r2SCAN+rVV10 run on In2S3 (Cc) finished: hole mass (harmonic mean over directions) = 0.668 m_e